Simulation summary

PBEsol predicts that InI [F-43m] has an energy relative to the Cmcm structure of 207.8 meV/atom.
MACE-MPA-0 (machine-learned potential) gives HCrO2 [Pmn21] (remark: not the ground state) an energy relative to the Cmcm structure of -44.35 meV/atom.
PBEsol gives NaOH [Pbcm] an energy relative to the Cmcm structure of -2.68 meV/atom.
MACE-MPA-0+D3(BJ) (machine-learned potential) predicts that Ag2S (silver sulfide) [P2_12_12_1, orthorhombic] has an energy relative to the Cmcm structure of 4.69 meV/atom.
LDA gives GeS [P63mc] an energy relative to the Cmcm structure of 182.1 meV/atom.
r2SCAN gives 2H-germanium (remark: doubtful: it includes the strain energy of another functional's geometry) an energy relative to the Cmcm structure of -87.07 meV/atom.
vdW-DF-cx gives SrPbO3 [Imma] (remark: doubtful: it includes the strain energy of another functional's geometry) an energy relative to the Cmcm structure of 20.13 meV/atom.
LDA predicts that AuO2 (gold dioxide) [P4_2/mnm, tetragonal] (remark: doubtful: it includes the strain energy of another functional's geometry) has an energy relative to the Cmcm structure of -149.0 meV/atom.